formula & system & theory & remark & ΔEB(Zn 2p) with respect to the pristine-film Zn average [eV] \\
\hline
low-density non-crystalline InGaZnO4 (mass density 5.53 g/cm³) & Zn atom (neighbours O at 1.88, 1.91 and 2.00 Å; nearest metal Zn at 3.10 Å; 2.26 Å from the defect) at an O vacancy (charge +2; the missing O was bonded to 1 Ga and 2 Zn; nearest metals Zn at 2.3 Å, Ga at 2.3 Å, Ga at 3.0 Å, Zn at 3.2 Å and Ga at 3.8 Å) & HSE06 ΔSCF on r2SCAN geometries & not checked against measurements; a learned potential made the glass; includes a lasting rearrangement of the glass; without the cell's charged background, about 0.2 eV higher per unit of positive charge & 1.08 \\